Al1 Ba1 Pt4 [F-43m] was studied in r2SCAN (remark: without LO-TO splitting), where its top optical phonon equals 207 cm-1.
Within PET-OMat-S (machine-learned potential), Al2 Ru3 W1 [P4/mmm] (-1% equibiaxial strain in (100)) (remark: without LO-TO splitting) is found to have a top optical phonon of 370 cm-1.
Within r2SCAN+D3(BJ), Bi1 I1 Zn1 [Cmcm] (uniaxial [001] strain of -0.8%) (remark: without LO-TO splitting) is found to have a top optical phonon of 191 cm-1.
Within PET-OMAD-S+D3(BJ) (machine-learned potential), NaPt2S3 [R-3m] (remark: without LO-TO splitting) is found to have a top optical phonon of 358 cm-1.